Within transition-state theory on rev-vdW-DF2//r2SCAN+rVV10, the reaction AlEt3 → AlEt2* + Et* (AlEt3 = triethylaluminium) at a full inhibitor layer of aniline (bound by aniline → C6H6N* + ½ H2; 2.0 per nm²) on bare W(110) slab (lateral cell area 1.48 nm², under 10 Pa of gas) (remark: not checked against measurements; with estimated vibrations) is found to have a log10(net TOF / s⁻¹) at 150 °C, without competing reactions of 4.4, a log10(net TOF / s⁻¹) at 250 °C, without competing reactions of 4.3 and a log10(net TOF / s⁻¹) at 350 °C, without competing reactions of 3.3. A Si atom (bonded to 2 H and 2 Cl, and to Al of the surface) of intact adsorbed SiH2Cl2 on bare Al(111) (coverage 0.91 per nm²) was studied in PBEsol ΔSCF on r2SCAN+rVV10 geometries (remark: its lab check passed, but had no case like this; partly dissociated, with a bond stretched by over 18%; at best metastable, as a reacted form is lower), where its binding energy Eb of the silicon 2p3/2 level with respect to the Fermi energy after calibration to one experimental line equals 100.37 eV. interstitial H in amorphous In-W oxide (In:W = 14:1) (156-atom sample no. 1) was studied in r²SCAN (remark: a learned potential made the glass; not checked against measurements; the RPA puts such levels lower in energy), where its depth of the (+1/-1) level below the conduction band edge with each charge state at its most stable site and only the hydride counted at -1 equals -1.37 eV and its depth of the thermodynamic transition level ε(+1/-1) below the CBM, using the most stable site for each charge equals -1.07 eV. Within LAK on r2SCAN geometries, an O atom (bonded to 1 In, 1 Ga and 2 Zn; 2.85 Å from the defect) at an O vacancy (charge 0; the missing O was bonded to 2 Ga and 1 Zn; nearest metals Ga at 1.4 Å, Ga at 1.5 Å, Zn at 2.8 Å, In at 2.9 Å and In at 3.4 Å) in a-InGaZnO4 (remark: such values missed their lab check; a learned potential made the glass; includes a lasting rearrangement of the glass) is found to have a C_Q(¹⁷O) of -2.37 MHz. The reaction C3H9OSi* + H2 → C3H10OSi + H* at a full inhibitor layer of (dimethylamino)trimethylsilane (bound by SiMe3(NMe2) + H* → SiC3H9* + C2H7N; 3.0 per nm²) on hydroxylated m-ZrO2(-111) with 4.5 bridging OH/nm² (simulation cell cross-section 1.33 nm²) was studied in r2SCAN+rVV10, where its H–Zr bond length of the newly formed bond in the product equals 1.99 Å. gaseous AlMe2(OtBu) (name: (tert-butoxo)dimethylaluminium) was studied in PBE0-D3(BJ)//ωB97X-D3(BJ) (remark: not checked against measurements), where its IP_vert equals 9.08 eV and its AIE equals 8.71 eV. Within r2SCAN+rVV10, the reaction Mo(CO)6 → Mo(CO)5* + CO* at a full inhibitor layer of methanesulfonic acid (bound by MeSO3H → CH3SO3* + ½ H2; 5.9 per nm²), less one molecule per cell, on bare Mo(110) (1.54 nm² cell) (remark: not checked against measurements; the reference layer relaxed to a lower form) is found to have a ΔE_rxn (separated reactants → adsorbed products) of 0.19 eV. Within HSE06, substitutional Ti on the Si site (TiSi) in β-Si3N4 (P6_3/m) (charge -2, spin 1, about Cs symmetry, nucleus: Si with 4 N at 1.72 to 1.74 Å, 4.66 Å from the atom with the most spin) (remark: the isotropic part lacks core polarization) is found to have an isotropic HFCC of ²⁹Si of -12.1 MHz and a ²⁹Si anisotropic hyperfine parameter b (with A∥ = a + 2b) of -0.67 MHz. a 6-atom Ti cluster on TiN(111) terminated by a complete O layer at the positions of the next N layer (most stable structure located, not reacted with the substrate) was studied in r2SCAN+rVV10 (remark: this method missed its lab check; its magnetic state differs between methods; an idealized termination), where its Eb/n relative to isolated adatoms (positive = attractive) equals -0.81 eV, its energy per atom relative to the bulk metal equals 0.43 eV, its average energy per atom needed to remove all atoms of the cluster from the surface to vacuum as free atoms equals 4.44 eV and its ΔE of fission into supported clusters of size 3 and 3 equals -1.18 eV. Within r²SCAN, the antiphase boundary on (0 1 1) with displacement vector 1/2[1 0 0] in fluorite PtAl2 (remark: not checked against measurements) is found to have an interfacial energy of the antiphase boundary of 0.459 J/m^2. Within r2SCAN-D4//ωB97X-D3(BJ), the gas-phase dissociative ionization e⁻ + Mo(OEt) → Mo + OEt⁺ (rearranged) + 2 e⁻ (remark: not checked against measurements) is found to have a thermodynamic threshold energy at 0 K of 9.34 eV. Within RPBE//rev-vdW-DF2, CCC* dissociation into C2* and C* on the Al-terminated Al3Ta(110) surface (remark: the surface itself rearranges) is found to have an ETS − EIS, with the adsorbed reactant as initial state of 3.09 eV. an intermediate of the gas-phase ligand exchange Rh(Me-amd)(CO)2 + BH3 → RhH(CO)2 + BH2N(C(CH3)(NCH3))(CH3) (singlet, with both the old and the new bonds; Me-amd: N,N'-dimethylacetamidinate) was studied in ωB97M-V//ωB97X-D3(BJ) (remark: not checked against measurements), where its enthalpy relative to the separated reactants at 298 K equals -221.7 kJ/mol. Within scalar-relativistic Hartree-Fock, a free pair of neutral rubidium and hafnium atoms (collision: head-on, energy: CM frame, electronic state: lowest found) (remark: not checked against measurements; lacks spin-orbit coupling, which matters here) is found to have a turning-point distance for a collision energy of 1 eV of 2.773 Å, a turning-point distance for a collision energy of 3 eV of 2.320 Å, a turning-point distance for a collision energy of 10 eV of 1.892 Å, a turning-point distance for a collision energy of 30 eV of 1.549 Å and a turning-point distance for a collision energy of 100 eV of 1.208 Å. the gas-phase dissociation TMDSO → CH3SiHOSiH(CH3)2 + CH3 (parent molecule: 1,1,3,3-tetramethyldisiloxane) was studied in CCSD(T)//ωB97X-D3(BJ) (remark: not checked against measurements), where its BDE(0 K) equals 3.97 eV. the H3O⁺-promoted hydrolysis of the Si–N bond of the Si3N4 model cluster SiH(OH)2-NHSiH3 in water (3 added explicit waters, c(etchant) = 1 mol/L, along the associative path) was studied in PBE0-D3(BJ)/SMD//B3LYP-D4 (remark: this method missed its lab check; the change with temperature is unreliable; the vibrations don't confirm a saddle; ωB97M-V's Si-N barriers are far below those from measured etch rates), where its log₁₀(k_TST/s⁻¹) per bond (80 °C, [etchant] = 1 M) equals 5.1 and its log₁₀(k_TST/s⁻¹) per bond (160 °C, [etchant] = 1 M) equals 4.8. Within LAK + Landauer transport, the complex stacking fault on (1 1 1) with displacement vector 1/6[1 1 -2] in L12 Al3Sc (remark: the same calculation in r2SCAN missed its lab check on pure metals' clean boundaries) is found to have a resistance-area product of 0.942 fΩ m², a 1 − T̄ (T̄ = mean electron transmission probability) of 33.9 % and a G/A (Landauer) of 0.3596 ×10¹⁵ S/m². OsAl (Pm-3m) was studied in r2SCAN + Boltzmann transport with electron-phonon scattering (remark: this method missed its lab check), where its electron-phonon resistivity ρe-ph at T = 295 K equals 6.47 μΩ cm and its EMFP at 295 K (ρλ product / phonon-limited resistivity) equals 8.63 nm. Ru2Si (Pnma) (single-crystalline, (111) top surface, in-plane current with I ⟂ [1-10], specularity parameter p = 0 at all surfaces) was studied in r2SCAN + a Boltzmann size-effect model (remark: not checked against measurements; its bulk resistivity comes from a calculation that missed its lab check), where its thin-film resistivity at 295 K and 5 nm thickness equals 61.3 μΩ cm, its thin-film resistivity at 295 K and 10 nm thickness equals 52.9 μΩ cm and its thin-film resistivity at 295 K and 20 nm thickness equals 48.8 μΩ cm. Within r²SCAN, Cl substituting for Rh at the Σ5 (310)[001] symmetric tilt grain boundary in CsCl-type RhAl (substituting for Rh 0.8 Å from the boundary plane, one solute atom per 0.84 nm²) (remark: not checked against measurements) is found to have a bulk-to-segregation-site energy difference for the solute, substitutional in bulk RhAl as reference (negative = exothermic segregation) of -2.57 eV. The model's only O atom bonded to two Hf in the amorphous HfO2 in a stack of Pt(111)/a-HfO2/Pt(111) was studied in PBEsol on r2SCAN geometries (remark: atoms' shifts narrowly missed their lab check; one small model of the interface; the stack has a lower, rebuilt form; the shift's zero is unsure by a few tenths of an eV), where its initial-state O 1s binding-energy shift (relative to the mean line 3 to 5.5 Å from the metal in the amorphous HfO2) equals -0.19 eV. the reaction AlH2(EtCp)* → AlH2* + (EtCp)* on Al/Ir-terminated IrAl(110) was studied in r2SCAN+rVV10//rev-vdW-DF2 (remark: this method puts whole depositions too far uphill; a bond is so stretched that an adsorbate may be little more than its pieces; a pose with a barely broken bond is lower), where its reaction energy with each species adsorbed separately equals -0.73 eV. Within r2SCAN+rVV10//PBE0-D3(BJ), the gas-phase reaction CH3NHCCH → CHCNH + CH3 is found to have a molar reaction enthalpy at 298 K of 236.1 kJ/mol. N-covered Cu(100) at a coverage of 1.0 N atoms/nm², starting from the clean surface (1.01 nm^2 surface supercell) was studied in r2SCAN+rVV10, where its mean QTAIM (Bader) atomic charge in the starting surface, surface Cu subsequently bonded to 1 added N equals -0.01 e, its q_Cu from Bader analysis, averaged over surface Cu with 1 bonded added N, after modification equals 0.22 e, its average backbond length to Cu before the modification for surface Cu bound to 1 of the added N (intact backbonds only) equals 2.502 Å and its dbb(Cu–Cu), mean over intact back bonds, after modification, surface Cu bonded to 1 added N equals 2.544 Å.